DFT results

- BeZn2SSe2 (Imm2, no. 44): PBEsol static permittivity 9
- PbMg4Se5 (Imm2, no. 44), fixed PbCd4Se5 cell: r²SCAN static permittivity 9
- NaNb3O8 (C2/c, no. 15): r²SCAN static permittivity 25
- ScTaO4 (I-4m2): PBEsol static permittivity 33